Simulation summary

Calculations on a shorted capacitor of polar (Pca21) Hf0.5Zr0.5O2 (001) between Si-ended CoSi2(001) electrodes (8 cation planes thick, ordered alloy, fluorite-type CoSi2 strained to fit the film, abrupt single-domain model, polarization counted from cubic fluorite, with 1/2 N added for each outermost cation at its top interface, at the bottom electrode) with PBEsol with a finer k-mesh on r2SCAN+rVV10 geometries (remark: the same calculation in r2SCAN+rVV10 missed its lab check; the electrode is strained by up to 5.1%; includes any change in the interface's bonding) yield a ΔΦB for electrons (P away from electrode − P toward electrode) of -0.11 eV. Calculations on the reaction HfCp2Cl2(g) + SiH4(g) → HfSi(s) + 2 CpH(g) + 2 HCl(g) with optB88-vdW//rev-vdW-DF2 (remark: this method missed its lab check, putting depositions too far uphill) yield an electronic energy change of the reaction, ΔE of 3.81 eV, a Gibbs reaction energy at 200 °C, all gases at 1 bar each of 2.41 eV, a Gibbs reaction energy at 300 °C, all gases at 1 bar each of 2.11 eV and a Gibbs reaction energy at 400 °C, all gases at 1 bar each of 1.83 eV.